First-principles data

FrTlIBr [P2/m] by HSE06 hybrid DFT (remark: doubtful) → harmonic mean of the directional hole effective masses 1.092 m_e
Li$_4$SrAs$_2$ [R$\bar{3}$m] by r2SCAN meta-GGA → harmonic mean of the directional hole effective masses 0.395 m_e